Calculated properties

- rhombohedral AuGaSTe [R3m, No. 160], in the unit cell of AuInSTe: PBE average nearest-neighbor distance ⟨dNN⟩ 2.469 Å
- ferroelectric lithium tantalate, -1% axial strain in the [11-20] direction: PBEsol (remark: doubtful) conduction-band effective mass 0.88 m_e